Simulation summary

Formula  Case  Method  Zn–N interatomic distance (3 closest N neighbours) [Å]  Zn–Si interatomic distance (3 closest Si neighbours) [Å]
β-Si3N4  Zn interstitial (Zn_i), zero net charge  GGA-PBEsol  2.57  2.71